Task: estimate the HSE06 ΔSCF on r2SCAN geometries result for a chlorine–vacancy defect pair (ClC–VSi) in 4H-silicon carbide (4H polytype, charge -1, on the Si site with 4 C at 1.88 to 1.89 Å and the C site with 4 Si at 1.88 to 1.90 Å, atom: Cl with 3 Si at 2.26 to 2.30 Å, part of the defect) (remark: such values missed their lab check, which had only other elements).
Answer: ΔE$_B$(Cl 2p) relative to Cl_C (q = +3) -2.21 eV